{"compound": "AgCa₂CoN₂", "space_group": "Pmmm, no. 47", "method": "r2SCAN", "effective mass of electrons [m_0]": 0.68}